Calculated properties

At the r2SCAN+rVV10 level, Na3CuSb3 (C2/m, #12) shows an electronic density of states at the Fermi level N(EF) of 0.23 per eV per atom. According to DFT (r2SCAN), Cs2Zn3RhF12 (R-3m, #166) has an electronic density of states at the Fermi level N(EF) of 0.27 per eV per atom. According to DFT (r2SCAN), Sr4Mg3Zn2 (C2/m, #12) has an electronic density of states at the Fermi level N(EF) of 0.71 per eV per atom. According to DFT (r2SCAN), Y4RhPd2 (R-3m, #166) has an electronic density of states at the Fermi level N(EF) of 0.53 per eV per atom.